Relaxed structures from a DFT study of interstitial H at the perfect 60° dislocation in C (Fd-3m)

They can include metastable forms and reference structures, such as a clean host or a free molecule. Learned potentials proposed many of the starting structures, and made any amorphous part.

The defect in the dipole's cell (C576H, charge -1), relaxed in r2SCAN:
577
Lattice="12.0139 -12.4428 -0.6618 14.2418 12.4428 0.4701 0 0 10.0687" pbc="T T T"
C 17.05 0.344 -0.052
C 12.98 -10.642 0.022
C 14.509 -10.135 0.041
C 10.177 -2.404 0.03
C 14.495 -2.337 0.024
C 11.553 -1.85 -0.008
C 15.922 -1.783 0.031
C 15.685 -0.226 -0.047
C 10.144 -10.104 0.053
C 10.249 -8.563 0.094
C 14.615 -8.582 0.074
C 11.708 -8.05 0.079
C 16.133 -8.086 0.108
C 11.744 -6.507 0.089
C 16.151 -6.501 0.114
C 8.883 -6.014 0.145
C 13.195 -5.984 0.081
C 8.871 -4.511 0.13
C 13.162 -4.43 0.065
C 17.614 -4.356 0.139
C 10.267 -3.951 0.08
C 14.602 -3.897 0.066
C 7.422 -2.123 0.14
C 7.449 -6.5 0.218
C 17.643 -5.968 0.155
C 19.116 -3.771 0.185
C 19.051 -2.14 0.172
C 7.206 -0.684 0.197
C 6.018 -4.049 0.324
C 20.816 -1.66 0.314
C 4.585 -4.478 0.391
C 6.042 -2.592 0.357
C 25.505 -0.261 0.428
C 21.137 -0.128 0.378
C 22.68 0.308 0.424
C 3.332 -1.869 0.52
C 22.923 1.856 0.536
C 3.573 -0.316 0.629
C 0.764 0.254 0.634
C 5.083 0.117 0.694
C 20.215 2.551 0.707
C 20.237 4.016 0.738
C 21.67 4.455 0.668
C 5.441 1.66 0.754
C 18.808 6.477 0.838
C 18.866 2.028 0.938
C 7.201 2.15 0.905
C 7.139 3.777 0.884
C 8.642 4.357 0.931
C 17.391 4.483 0.922
C 8.614 5.97 0.914
C 17.376 5.99 0.907
C 10.332 1.781 1.045
C 11.759 2.334 1.046
C 16.084 2.391 1.034
C 11.653 3.893 1.002
C 15.991 3.935 0.979
C 13.094 4.423 1
C 13.062 5.977 0.983
C 10.107 6.5 0.953
C 14.515 6.497 0.972
C 14.551 8.041 0.982
C 10.126 8.084 0.959
C 11.647 8.578 0.99
C 16.011 8.551 0.964
C 11.758 10.129 1.022
C 16.115 10.093 1.004
C 13.286 10.635 1.04
C 9.233 -0.341 1.146
C 10.585 0.223 1.132
C 14.704 1.841 1.074
C 13.514 -0.262 1.184
C 14.907 0.282 1.172
C 19.109 0.626 1.248
C 10.813 -10.629 1.29
C 12.302 -10.117 1.292
C 12.411 -8.569 1.326
C 13.899 -8.056 1.333
C 13.929 -6.5 1.342
C 10.998 -4.454 1.339
C 15.369 -4.407 1.343
C 12.414 -3.918 1.315
C 12.31 -2.362 1.27
C 16.737 -2.282 1.332
C 9.446 -1.921 1.285
C 13.715 -1.823 1.256
C 17.915 -0.133 1.277
C 9.56 -8.037 1.375
C 9.593 -6.517 1.388
C 18.393 -6.5 1.439
C 11.024 -5.993 1.355
C 15.404 -5.979 1.358
C 8.166 -4.053 1.416
C 16.836 -3.853 1.367
C 8.13 -2.586 1.358
C 18.216 -1.675 1.369
C 6.73 -6.008 1.518
C 6.737 -4.532 1.531
C 19.876 -4.311 1.477
C 21.41 -3.817 1.546
C 21.495 -2.243 1.579
C 23.09 -1.773 1.625
C 20.519 0.5 1.642
C 3.892 -3.946 1.687
C 3.961 -2.428 1.737
C 5.364 -2.015 1.7
C 23.327 -0.232 1.674
C 24.846 0.267 1.698
C 22.285 2.409 1.837
C 7.131 -0.624 1.897
C 5.663 -0.499 1.934
C 1.423 -0.275 1.883
C 2.945 0.225 1.909
C 20.867 1.988 1.877
C 22.362 3.928 1.887
C 3.177 1.768 1.96
C 4.772 2.239 2.009
C 4.851 3.815 2.041
C 19.521 4.504 2.048
C 6.382 4.312 2.11
C 19.526 5.984 2.059
C 7.864 6.501 2.147
C 8.036 1.682 2.227
C 18.156 2.501 2.227
C 9.419 3.853 2.22
C 18.103 4.004 2.173
C 10.887 4.404 2.242
C 15.257 4.445 2.238
C 10.853 5.976 2.225
C 15.232 5.983 2.221
C 12.33 6.494 2.239
C 16.664 6.506 2.184
C 16.697 8.024 2.199
C 12.362 8.051 2.247
C 8.339 0.149 2.303
C 12.536 1.818 2.331
C 16.828 1.894 2.305
C 9.517 2.284 2.26
C 13.941 2.356 2.313
C 13.839 3.91 2.265
C 13.851 8.561 2.252
C 13.964 10.109 2.286
C 15.455 10.62 2.287
C 11.345 -0.288 2.426
C 12.734 0.256 2.412
C 12.98 -10.641 2.538
C 14.494 -2.338 2.541
C 11.553 -1.851 2.513
C 15.924 -1.785 2.549
C 15.697 -0.229 2.478
C 17.084 0.333 2.469
C 10.149 -10.102 2.569
C 14.506 -10.133 2.558
C 10.251 -8.561 2.611
C 14.614 -8.582 2.591
C 16.133 -8.085 2.625
C 11.71 -8.05 2.595
C 11.744 -6.506 2.606
C 16.151 -6.502 2.631
C 13.195 -5.984 2.598
C 13.162 -4.43 2.582
C 10.268 -3.953 2.603
C 14.602 -3.897 2.582
C 10.179 -2.405 2.551
C 7.385 -2.044 2.57
C 7.45 -6.501 2.737
C 8.885 -6.017 2.671
C 17.642 -5.969 2.672
C 8.873 -4.518 2.657
C 17.613 -4.359 2.655
C 19.116 -3.776 2.703
C 19.044 -2.152 2.682
C 6.021 -4.028 2.835
C 20.818 -1.66 2.834
C 4.587 -4.466 2.905
C 6.04 -2.553 2.859
C 25.508 -0.261 2.943
C 21.131 -0.121 2.888
C 22.681 0.311 2.941
C 3.34 -1.869 3.043
C 0.761 0.254 3.15
C 22.931 1.86 3.052
C 3.598 -0.322 3.162
C 5.184 0.118 3.231
C 20.22 2.541 3.227
C 21.672 4.454 3.185
C 5.474 1.661 3.276
C 20.237 4.015 3.254
C 7.196 2.144 3.423
C 7.142 3.776 3.404
C 8.642 4.356 3.449
C 17.381 4.512 3.433
C 8.614 5.969 3.432
C 17.371 6.008 3.421
C 18.808 6.489 3.353
C 18.87 2.035 3.509
C 16.073 2.397 3.544
C 11.65 3.892 3.519
C 15.985 3.945 3.493
C 13.092 4.423 3.516
C 13.061 5.977 3.5
C 10.107 6.499 3.47
C 14.514 6.498 3.489
C 14.551 8.042 3.5
C 10.127 8.082 3.476
C 11.649 8.576 3.507
C 16.012 8.551 3.482
C 11.761 10.128 3.539
C 16.118 10.094 3.525
C 10.537 0.222 3.638
C 10.321 1.778 3.56
C 14.696 1.845 3.587
C 11.754 2.331 3.562
C 13.288 10.634 3.556
C 9.144 -0.361 3.654
C 13.508 -0.261 3.696
C 14.894 0.281 3.682
C 10.816 -10.628 3.807
C 12.303 -10.116 3.809
C 12.412 -8.569 3.844
C 12.415 -3.918 3.833
C 12.311 -2.363 3.787
C 16.73 -2.288 3.846
C 9.426 -1.906 3.793
C 13.713 -1.824 3.772
C 17.898 -0.155 3.796
C 13.899 -8.057 3.851
C 9.565 -8.036 3.892
C 9.596 -6.52 3.906
C 13.928 -6.5 3.86
C 11.026 -5.994 3.873
C 15.404 -5.98 3.876
C 11 -4.455 3.857
C 15.368 -4.409 3.86
C 8.147 -4.014 3.918
C 16.834 -3.856 3.884
C 8.094 -2.5 3.86
C 18.21 -1.686 3.877
C 18.393 -6.499 3.957
C 6.732 -5.999 4.031
C 6.734 -4.521 4.043
C 19.877 -4.312 3.994
C 21.412 -3.819 4.062
C 21.5 -2.246 4.094
C 23.098 -1.775 4.141
C 3.9 -3.94 4.206
C 5.409 -2.006 4.226
C 23.341 -0.231 4.188
C 24.853 0.267 4.213
C 20.609 0.491 4.159
C 19.123 0.614 4.175
C 3.982 -2.42 4.259
C 1.42 -0.274 4.395
C 2.935 0.225 4.418
C 20.897 2.006 4.388
C 22.303 2.418 4.354
C 22.369 3.934 4.404
C 5.759 -0.532 4.513
C 3.175 1.768 4.471
C 4.773 2.243 4.522
C 4.851 3.817 4.556
C 6.382 4.314 4.627
C 19.521 4.521 4.557
C 19.527 5.996 4.572
C 18.128 2.579 4.721
C 9.417 3.85 4.738
C 18.089 4.046 4.671
C 10.852 5.975 4.743
C 15.232 5.986 4.739
C 7.865 6.501 4.665
C 16.664 6.511 4.704
C 16.699 8.029 4.718
C 8.036 1.659 4.756
C 12.533 1.818 4.846
C 16.807 1.916 4.808
C 9.516 2.276 4.779
C 13.938 2.357 4.829
C 13.838 3.912 4.783
C 10.886 4.402 4.759
C 15.255 4.447 4.755
C 12.33 6.494 4.757
C 12.362 8.05 4.765
C 13.851 8.561 4.77
C 13.963 10.109 4.803
C 15.451 10.62 4.803
C 11.341 -0.289 4.936
C 8.392 0.107 4.891
C 12.729 0.257 4.92
C 11.551 -1.85 5.026
C 15.66 -0.227 4.972
C 17.016 0.336 4.953
C 12.982 -10.642 5.057
C 10.152 -10.101 5.089
C 14.509 -10.135 5.076
C 10.252 -8.56 5.129
C 14.615 -8.582 5.109
C 16.134 -8.086 5.142
C 11.71 -8.049 5.113
C 11.744 -6.506 5.124
C 16.151 -6.501 5.149
C 13.195 -5.984 5.116
C 13.162 -4.43 5.1
C 10.267 -3.95 5.115
C 14.601 -3.898 5.1
C 10.176 -2.403 5.064
C 14.491 -2.339 5.058
C 15.916 -1.785 5.06
C 8.885 -6.01 5.179
C 17.643 -5.969 5.19
C 8.872 -4.509 5.164
C 17.614 -4.357 5.173
C 19.117 -3.774 5.22
C 19.049 -2.151 5.198
C 7.422 -2.122 5.175
C 7.206 -0.683 5.232
C 7.452 -6.493 5.251
C 20.835 -1.659 5.346
C 4.585 -4.474 5.426
C 6.018 -4.046 5.358
C 6.042 -2.59 5.392
C 21.199 -0.119 5.392
C 25.51 -0.261 5.462
C 22.708 0.309 5.46
C 3.332 -1.869 5.555
C 22.938 1.861 5.571
C 3.572 -0.316 5.664
C 5.083 0.117 5.728
C 0.766 0.254 5.669
C 20.221 2.583 5.725
C 21.676 4.465 5.699
C 5.44 1.66 5.788
C 20.242 4.039 5.763
C 19.053 0.676 5.858
C 7.201 2.15 5.94
C 18.838 2.118 5.931
C 7.139 3.777 5.919
C 8.614 5.969 5.949
C 17.371 6.005 5.944
C 18.806 6.484 5.873
C 11.652 3.893 6.037
C 15.984 3.945 6.012
C 8.642 4.357 5.966
C 13.093 4.424 6.034
C 17.381 4.508 5.955
C 13.062 5.978 6.018
C 10.107 6.499 5.988
C 14.515 6.498 6.007
C 14.551 8.042 6.017
C 10.127 8.082 5.994
C 11.649 8.576 6.025
C 16.011 8.552 6
C 16.115 10.094 6.04
C 10.331 1.781 6.08
C 14.693 1.846 6.105
C 11.757 2.335 6.081
C 16.07 2.399 6.062
C 11.762 10.128 6.057
C 13.289 10.634 6.075
C 9.232 -0.34 6.181
C 13.506 -0.261 6.215
C 17.855 -0.107 6.241
C 10.583 0.223 6.167
C 14.893 0.284 6.198
C 10.815 -10.628 6.326
C 12.303 -10.116 6.327
C 12.414 -3.918 6.35
C 12.309 -2.362 6.304
C 9.446 -1.921 6.319
C 13.712 -1.823 6.29
C 12.412 -8.568 6.361
C 13.899 -8.056 6.368
C 9.561 -8.036 6.409
C 9.593 -6.516 6.423
C 13.929 -6.499 6.377
C 11.025 -5.993 6.39
C 15.405 -5.978 6.393
C 10.998 -4.454 6.374
C 15.369 -4.405 6.377
C 16.837 -3.85 6.401
C 8.13 -2.585 6.393
C 16.733 -2.276 6.361
C 18.215 -1.658 6.383
C 18.393 -6.499 6.474
C 19.876 -4.309 6.513
C 8.166 -4.052 6.451
C 6.731 -6.005 6.552
C 6.737 -4.53 6.565
C 21.41 -3.817 6.58
C 21.497 -2.242 6.613
C 20.553 0.527 6.593
C 3.892 -3.945 6.723
C 5.364 -2.015 6.735
C 23.097 -1.773 6.66
C 23.342 -0.231 6.71
C 24.853 0.267 6.734
C 3.961 -2.428 6.772
C 7.13 -0.624 6.932
C 1.424 -0.275 6.919
C 2.945 0.225 6.944
C 20.862 2.002 6.888
C 22.286 2.413 6.864
C 22.363 3.932 6.918
C 5.663 -0.499 6.968
C 3.177 1.768 6.995
C 4.772 2.239 7.044
C 4.852 3.816 7.075
C 6.382 4.312 7.144
C 19.524 4.513 7.077
C 19.526 5.989 7.093
C 18.151 2.519 7.229
C 18.103 4.015 7.191
C 7.864 6.501 7.182
C 16.664 6.507 7.223
C 16.697 8.024 7.237
C 8.339 0.149 7.338
C 8.036 1.682 7.262
C 16.816 1.908 7.327
C 9.517 2.284 7.295
C 13.94 2.356 7.349
C 9.419 3.853 7.255
C 13.839 3.911 7.301
C 10.887 4.404 7.277
C 15.257 4.445 7.275
C 10.853 5.976 7.261
C 15.232 5.984 7.258
C 12.33 6.494 7.274
C 12.362 8.05 7.283
C 13.852 8.561 7.288
C 13.965 10.109 7.322
C 15.455 10.62 7.323
C 12.734 0.256 7.447
C 12.535 1.818 7.366
C 11.554 -1.851 7.548
C 11.346 -0.288 7.461
C 15.688 -0.223 7.489
C 17.061 0.359 7.474
C 12.98 -10.641 7.574
C 10.145 -10.102 7.604
C 14.506 -10.133 7.593
C 10.249 -8.561 7.645
C 14.614 -8.581 7.626
C 11.709 -8.05 7.63
C 11.744 -6.506 7.641
C 13.195 -5.984 7.632
C 13.162 -4.429 7.617
C 10.268 -3.953 7.637
C 14.603 -3.896 7.617
C 10.179 -2.405 7.586
C 14.495 -2.335 7.574
C 7.385 -2.044 7.605
C 15.924 -1.78 7.578
C 16.133 -8.084 7.659
C 16.151 -6.5 7.666
C 8.885 -6.017 7.706
C 17.643 -5.967 7.706
C 8.873 -4.518 7.692
C 17.614 -4.353 7.69
C 19.115 -3.769 7.736
C 19.048 -2.131 7.721
H 19.257 0.187 7.697
C 7.45 -6.501 7.771
C 4.587 -4.469 7.941
C 6.021 -4.029 7.871
C 6.04 -2.554 7.894
C 20.816 -1.652 7.863
C 21.145 -0.111 7.908
C 25.509 -0.261 7.98
C 22.682 0.314 7.97
C 3.34 -1.87 8.079
C 22.922 1.86 8.085
C 3.598 -0.322 8.198
C 0.761 0.254 8.186
C 20.219 2.55 8.247
C 21.672 4.454 8.218
C 5.184 0.117 8.266
C 5.474 1.661 8.311
C 20.239 4.017 8.283
C 7.142 3.776 8.439
C 18.81 6.484 8.39
C 18.86 2.045 8.456
C 7.196 2.143 8.457
C 15.99 3.939 8.529
C 8.642 4.356 8.484
C 17.39 4.492 8.472
C 8.614 5.97 8.466
C 13.062 5.977 8.536
C 17.376 5.997 8.459
C 10.107 6.499 8.505
C 14.515 6.497 8.525
C 14.552 8.041 8.536
C 10.126 8.083 8.511
C 11.648 8.577 8.542
C 16.012 8.55 8.519
C 10.322 1.778 8.595
C 14.701 1.844 8.623
C 11.755 2.33 8.598
C 16.078 2.395 8.582
C 11.651 3.891 8.554
C 13.093 4.422 8.552
C 11.761 10.128 8.575
C 16.118 10.093 8.561
C 13.288 10.634 8.592
C 9.144 -0.362 8.689
C 13.517 -0.261 8.73
C 10.539 0.221 8.673
C 14.907 0.284 8.717
C 19.096 0.586 8.658
C 10.81 -10.628 8.842
C 12.301 -10.116 8.844
C 12.313 -2.362 8.821
C 9.427 -1.907 8.828
C 13.717 -1.822 8.807
C 17.842 -0.129 8.847
C 12.411 -8.569 8.878
C 13.899 -8.056 8.885
C 9.56 -8.04 8.927
C 9.594 -6.523 8.941
C 13.929 -6.5 8.894
C 11.025 -5.995 8.907
C 15.404 -5.979 8.91
C 11 -4.455 8.891
C 15.368 -4.406 8.895
C 12.416 -3.918 8.867
C 16.835 -3.852 8.919
C 8.094 -2.502 8.894
C 16.732 -2.283 8.882
C 18.204 -1.668 8.923
C 18.393 -6.498 8.991
C 19.875 -4.308 9.029
C 8.147 -4.016 8.953
C 6.731 -6.005 9.066
C 6.733 -4.524 9.077
C 21.409 -3.815 9.096
C 21.492 -2.239 9.13
C 3.9 -3.943 9.241
C 23.092 -1.772 9.175
C 23.327 -0.23 9.225
C 24.847 0.267 9.248
C 20.544 0.511 9.203
C 3.982 -2.422 9.294
C 5.409 -2.007 9.261
C 1.419 -0.274 9.43
C 20.864 1.995 9.429
C 22.283 2.409 9.388
C 22.362 3.927 9.438
C 5.76 -0.533 9.547
C 2.935 0.225 9.453
C 3.175 1.769 9.506
C 4.773 2.243 9.557
C 4.851 3.817 9.59
C 19.524 4.503 9.596
C 19.527 5.984 9.608
C 18.108 3.997 9.709
C 6.382 4.315 9.661
C 7.864 6.503 9.698
C 16.668 6.502 9.739
C 8.036 1.659 9.791
C 9.516 2.275 9.813
C 18.16 2.499 9.754
C 9.417 3.85 9.772
C 13.842 3.909 9.818
C 10.886 4.402 9.794
C 15.26 4.442 9.792
C 10.852 5.976 9.777
C 15.234 5.982 9.775
C 12.33 6.494 9.791
C 16.701 8.024 9.753
C 12.361 8.05 9.8
C 13.85 8.561 9.805
C 13.963 10.109 9.838
C 15.451 10.62 9.838
C 8.393 0.106 9.926
C 12.537 1.817 9.881
C 16.822 1.896 9.851
C 13.944 2.355 9.866
C 11.345 -0.29 9.97
C 12.737 0.256 9.955
